MnScInS3 (Cmcm) by r2SCAN -> EFG Vzz (Mn) -7.10 ×10²¹ V/m², ηQ(Mn) 0.04, magnitude of CQ(Mn) 56.7 MHz, highest zero-field quadrupole resonance frequency of the Mn nuclei 17.0 MHz, EFG Vzz (Sc) 2.67 ×10²¹ V/m², ηQ(Sc) 0.20
NiPdSn4 (P4/mmm) by r2SCAN -> C11 129 GPa, C12 74.0 GPa, C13 70.8 GPa, C33 137 GPa, C44 27.5 GPa, C66 34.9 GPa
Rb3Li2UBr9 (#164) by r2SCAN+U -> abs(m_spin) on U (SOC) 1.84 μ_B, spin contribution to the total magnetic moment with SOC 1.90 μB per formula unit
Rh3Ir (#123) by r2SCAN -> spectral reflectance R(λ) at 450 nm 78 %, spectral reflectance R(λ) at 550 nm 82 %, spectral reflectance R(λ) at 633 nm 81 %, spectral reflectance R(λ) at 650 nm 81 %
Fe4NiGe2 (#166) by r2SCAN -> EFG Vzz (Ni) -3.10 ×10²¹ V/m², ηQ(Ni) 0.00, magnitude of CQ(Ni) 12.1 MHz, highest zero-field quadrupole resonance frequency of the Ni nuclei 6.07 MHz, EFG Vzz (Ge) 4.34 ×10²¹ V/m², ηQ(Ge) 0.00
Ba2LaAu6 (P6/mmm) by r2SCAN -> wavelength of the reflectance dip 410 nm, reflectance at the local minimum of the reflection spectrum 27 %
LaPd6Si6 (#72) by r2SCAN -> EFG Vzz (La) 4.93 ×10²¹ V/m², ηQ(La) 0.83, magnitude of CQ(La) 24.6 MHz, highest zero-field quadrupole resonance frequency of the La nuclei 4.87 MHz
Cs2EuF6 (#164) by r2SCAN -> absolute difference between majority- and minority-spin VBM energies 0.61 eV, width of the fully spin-polarized energy window above the CBM 3.67 eV
Mg5HfRh6 (Cmmm) by r2SCAN -> L* 78, color coordinate a* -1, b* (CIELAB color) 3, chroma (C*ab) 3
BiAlSbO6 (#163) by r2SCAN -> visible transmittance T_vis at a film thickness of 10 nm 74 %, spectral width of the hyperbolic regime 0.03 eV, average interband ε₂ between 800 and 2500 nm 0.40
Hf5Co4Rh (#123) by r2SCAN -> abs(m_spin) on Co (SOC) 1.49 μ_B, abs(m_spin) on Rh (SOC) 0.28 μ_B, spin contribution to the total magnetic moment with SOC 4.62 μB per formula unit
ThSiH (#63) by r2SCAN -> real dielectric function ε1(633 nm) -2.7, imaginary part of the relative permittivity at 633 nm 12